Computed values

The (001) face of rock-salt LuBi (15.5 Å film) was studied in GGA-PBEsol, where its N(E) within ~0.2 eV of E_F equals 0.139 states/eV per atom.
The (11-20) face of Ag (No. 166) (5.7 Å film) was studied in GGA-PBEsol, where its N(E) within ~0.2 eV of E_F equals 0.368 states/eV per atom.
Within GGA-PBE, the (110) surface of Nb3NiZn (I4mm) (7.0 Å film) is found to have a N(E) within ~0.2 eV of E_F of 1.034 states/eV per atom.
Within r²SCAN, the (10-10) face of Ni-Al compound NiAl (No. 166) (3.9 Å film) is found to have a N(E) within ~0.2 eV of E_F of 0.652 states/eV per atom.
The (100) face of Ca-Au-Pb compound Ca2Au2Pb (No. 127) (11.9 Å film) was studied in LDA (remark: doubtful), where its N(E) within ~0.2 eV of E_F equals 0.464 states/eV per atom.
The (11-20) face of niobium carbide Nb2C (No. 164) (4.7 Å film) was studied in GGA-PBE, where its N(E) within ~0.2 eV of E_F equals 0.869 states/eV per atom.
The (11-20) surface of NiTeSe (P3m1) (5.6 Å film) was studied in LDA, where its N(E) within ~0.2 eV of E_F equals 0.750 states/eV per atom.
the niobium tin sulfide NbSnS4 (No. 10) was studied in PBE+D3(BJ), where its N(E) within ~0.2 eV of E_F equals 0.442 states/eV per atom, its polycrystalline shear modulus in the Voigt-Reuss-Hill approximation equals 26.30 GPa and its VRH Young's modulus equals 64.36 GPa.